ordered MgTe0.5S0.5 (Cmmm) by HSE06 (remark: doubtful: the cell and its end members may not have kept one structure) -> energy of mixing from MgTe and MgS in the P42/mnm structure 25.03 meV/atom